Calculated properties

With r²SCAN+rVV10//rev-vdW-DF2, we obtain for the bond-breaking step CH<sub>3</sub>CH(CH<sub>3</sub>)OH* → CH<sub>3</sub>C(CH<sub>3</sub>)OH* + hydrogen adatom on molybdenum (110) with a preadsorbed N(CH<sub>3</sub>)<sub>2</sub> density of 4.5 nm⁻² (periodic surface cell of 1.12 square nanometres) (remark: the same calculation in rev-vdW-DF2 missed its lab check on clean surfaces' barriers; the layer rearranges into a higher form than its reference, and a lower one may exist; it binds differently on the clean surface) an energy of the transition state less that on the clean surface, both relative to the gas of 1.62 eV.

Calculations on the reaction Rh(MeCp)(chd)* + O* → Rh(cyclo[CH2CHCHCHCHCH])(MeCp)* + OH* on Rh(111) precovered with 7.6 O per nm² (1.57 nm² cell, chd: 1,3-cyclohexadiene) with rev-vdW-DF2 (remark: this method missed its lab check on clean surfaces' barriers; the layer has a lower arrangement that the search missed; the layer rearranges into a higher form than its reference, and a lower one may exist; the search may have missed a lower arrangement of the layer; it binds differently on the clean surface; the clean surface's cell may differ in width) yield an energy of the transition state less that on the clean surface, both relative to the gas of 0.40 eV.

With r²SCAN+rVV10//rev-vdW-DF2, we obtain for the reaction Ru(dmpd)2* → Ru(CH3C(CH)CHC(CH2)CH3)(dmpd)* + H* on Ru(10-15) precovered with 5.9 O per nm² (1.69 nm² cell, dmpd: 2,4-dimethylpentadienyl) (remark: the same calculation in rev-vdW-DF2 missed its lab check on clean surfaces' barriers; the layer rearranges into a higher form than its reference, and a lower one may exist; the search may have missed a lower arrangement of the layer; it binds differently on the clean surface) an energy of the transition state less that on the clean surface, both relative to the gas of 2.39 eV.

Calculations on the reaction Si2H6* → SiH3SiH2* + H* on Si-terminated IrSi(011) (axes b < a < c) precovered with 2.5 CH2CHCH2 per nm² (periodic surface cell of 1.57 square nanometres) with rev-vdW-DF2 (remark: this method missed its lab check on clean surfaces' barriers; the saddle has no imaginary mode on a rigid slab; the saddle is mainly another motion than the bond's breaking; it binds differently on the clean surface) yield an energy of the transition state less that on the clean surface, both relative to the gas of 0.05 eV.

With optB88-vdW//rev-vdW-DF2, we obtain for the reaction Cu(hfac)(cod)* → Cu(CF3C(O)CC(CF3)O)(cod)* + H* on Al-terminated θ-CuAl2(001) precovered with 15.9 Al per nm² (1.83 nm² cell, cod: 1,5-cyclooctadiene, hfac: hexafluoroacetylacetonate) (remark: the same calculation in rev-vdW-DF2 missed its lab check on clean surfaces' barriers; the surface itself rearranges; the clean surface was searched harder than the layer; it binds differently on the clean surface) an energy of the transition state less that on the clean surface, both relative to the gas of 0.53 eV.

Calculations on N<sub>2</sub>H<sub>4</sub>* → NH<sub>2</sub>NH* + H* on acac-precovered Ir(211) (1.6 acac/nm²) (1.82 nm² cell, acac: acetylacetonate) with rev-vdW-DF2 (remark: this method missed its lab check on clean surfaces' barriers; the layer has a lower arrangement that the search missed; the layer rearranges into a lower form than its reference; the search may have missed a lower arrangement of the layer; the clean surface's cell may differ in width) yield an energy of the transition state less that on the clean surface, both relative to the gas of 0.06 eV.

With rev-vdW-DF2, we obtain for the reaction SiH2I2* → SiHI2* + H* on Co/Si-terminated CoSi(100) precovered with 4.3 PF3 per nm² (1.17 nm² cell) (remark: this method missed its lab check on clean surfaces' barriers; it binds differently on the clean surface; the clean surface's value is doubtful) an energy of the transition state less that on the clean surface, both relative to the gas of 1.32 eV.

With RPBE//rev-vdW-DF2, we obtain for Nb(CH<sub>3</sub>)<sub>3</sub>Cl<sub>2</sub>(ads) → Nb(CH<sub>2</sub>)(CH<sub>3</sub>)<sub>2</sub>Cl<sub>2</sub>(ads) + H(ads) on NbSi<sub>2</sub>(10-12) (Si termination, I precoverage 5.2 nm⁻²) (periodic surface cell of 1.53 square nanometres) (remark: it binds differently on the clean surface) an energy of the transition state less that on the clean surface, both relative to the gas of 1.21 eV.